Computed values

substrate-free Hf0.5Zr0.5O2 film 6 cation layers thick, cut parallel to the (100) plane of the antipolar Pbca crystal, clean film at a biaxial strain of +3%, Hf planes alternating with Zr planes, indexed to a 10.0 × 5.2 × 5.1 Å bulk cell / r2SCAN+rVV10 (remark: not checked against measurements; it may have no barrier to the lower form; only metastable) / in-plane surface stress τ in the direction of the 5.21 Å cell vector (positive in tension): -2.83 N/m / surface stress ⊥ 5.21 Å cell edge (+ tensile, − compressive): -0.47 N/m / absolute off-diagonal component of the surface stress tensor, with one axis along the 5.21 Å cell edge: 0.00 N/m